Calculated properties

Q: What does rMS-RPBEl give for Mg2ZnCdS3Se (space group P4/mmm)?
A: The enthalpy of formation is -0.8 eV per atom.

Q: What does PBEsol give for ScTe2 (space group Immm)?
A: The enthalpy of formation is -1.0 eV per atom.

Task: estimate the PBEsol result for Y3Sc3SiSe3S2 (space group P1, #1).
Answer: enthalpy of formation -1.7 eV per atom

Q: What does PET-OMAD-S+D3(BJ) (machine-learned potential) give for ordered K0.5Rb1.5CdCl2Br2 (space group Amm2, #38)?
A: The enthalpy of formation is -1.7 eV per atom.

Task: estimate the r2SCAN result for HgGa2S2Se2 (space group C2, #5).
Answer: enthalpy of formation -0.7 eV per atom

Q: What does MACE-MPA-0+D3(BJ) (machine-learned potential) give for ordered InAs0.2Sb0.8 (space group I-4, #82)?
A: The enthalpy of formation is -0.1 eV per atom.

Q: What does WC give for GaAlS3 (space group R3c, #161) (remark: doubtful: it includes the strain energy of another functional's geometry)?
A: The enthalpy of formation is -0.8 eV per atom.

Q: What does TM give for Ba2LiAg3In4 (space group P-4m2, #115) (remark: doubtful: it includes the strain energy of another functional's geometry)?
A: The enthalpy of formation is -0.2 eV per atom.

Task: estimate the LDA result for Sn2ZrTiO6 (space group I4mm) (remark: doubtful: it includes the strain energy of another functional's geometry).
Answer: enthalpy of formation -2.7 eV per atom

Task: estimate the MACE-MPA-0 (machine-learned potential) result for CdZn2HgS3Se (space group P1).
Answer: enthalpy of formation -0.6 eV per atom

Task: estimate the HSE06 result for CsRb2In9 (space group I-4m2, #119) (remark: doubtful: it includes the strain energy of another functional's geometry).
Answer: enthalpy of formation -0.2 eV per atom

Q: What does vdW-DF2 give for LaNiGe2 (space group Pnma, #62) (remark: doubtful: it includes the strain energy of another functional's geometry)?
A: The enthalpy of formation is -0.5 eV per atom.

Task: estimate the TM result for ordered Si0.5Ge0.3Sn0.2 (space group Cm, #8) (remark: doubtful: it includes the strain energy of another functional's geometry).
Answer: enthalpy of formation 0.1 eV per atom

Experimentally, V2O3 (R-3c) has a formation enthalpy of -296 kcal/mol (298 K).
Q: What does PBEsol give for corundum-type V2O3 (space group R-3c, #167) (remark: doubtful)?
A: The enthalpy of formation is -2.4 eV per atom.

Q: What does PET-OMat-S (machine-learned potential) give for Mn3Ga4 (space group R-3m, #166)?
A: The enthalpy of formation is -0.1 eV per atom.

Task: estimate the r2SCAN result for TaNb3Au8 (space group Immm).
Answer: enthalpy of formation -0.1 eV per atom

Task: estimate the LDA result for HfPtNiIn (space group F-43m, #216) (remark: doubtful: it includes the strain energy of another functional's geometry).
Answer: enthalpy of formation -0.6 eV per atom

Task: estimate the HSE06 result for CuGe4 (space group P3121, #152) (remark: doubtful: it includes the strain energy of another functional's geometry).
Answer: enthalpy of formation 0.3 eV per atom

Task: estimate the MACE-MPA-0 (machine-learned potential) result for La2Cu4GeSbP2 (space group I212121).
Answer: enthalpy of formation -0.7 eV per atom

Q: What does MACE-MPA-0+D3(BJ) (machine-learned potential) give for Sr4PBr5 (space group C2/m, #12)?
A: The enthalpy of formation is -2.1 eV per atom.

Q: What does MACE-MPA-0 (machine-learned potential) give for Hf2Zr2NbN5 (space group I4mm, #107)?
A: The enthalpy of formation is -1.6 eV per atom.

Q: What does LDA give for Cu2ZnGeS2Se2 (space group Pmn21, #31) (remark: doubtful: it includes the strain energy of another functional's geometry)?
A: The enthalpy of formation is -0.4 eV per atom.

Task: estimate the PET-OMat-S (machine-learned potential) result for Mg2NiSi (space group P63/mmc).
Answer: enthalpy of formation -0.3 eV per atom

Q: What does MACE-MPA-0 (machine-learned potential) give for Fe5Pt4Ni7 (space group Pmmm, #47)?
A: The enthalpy of formation is -0.2 eV per atom.

Task: estimate the r2SCAN result for Ga4Al2P3Sb2As (space group R3, #146).
Answer: enthalpy of formation -0.4 eV per atom

Task: estimate the PET-OMat-S (machine-learned potential) result for PbMn2Cl6 (space group P-31m, #162).
Answer: enthalpy of formation -1.3 eV per atom

Task: estimate the PBEsol result for an ultrathin sheet of VSnPtS6 (space group Cm, #8) (layer count 1) (remark: doubtful: it includes the strain energy of another functional's geometry).
Answer: enthalpy of formation -0.5 eV per atom

Q: What does PET-MAD-S 1.6+D3(BJ) (machine-learned potential) give for Y6C3Br4Cl2 (space group P-1, #2)?
A: The enthalpy of formation is -1.8 eV per atom.

In experiments on CuGaTe2 (I-42d), the formation enthalpy is -0.4358 eV/atom.
Task: estimate the LDA result for CuGaTe2 (space group P3m1, #156) (remark: doubtful: it includes the strain energy of another functional's geometry).
Answer: enthalpy of formation -0.2 eV per atom

Q: What does r2SCAN give for ordered CaCuAs0.5Sb0.5 (space group P-6m2, #187)?
A: The enthalpy of formation is -0.8 eV per atom.

Task: estimate the HSE06 result for CsRb3Pb4Br12 (space group Im-3m).
Answer: enthalpy of formation -1.4 eV per atom

Q: What does PBEsol give for CaAuAs (space group P63mc)?
A: The enthalpy of formation is -0.9 eV per atom.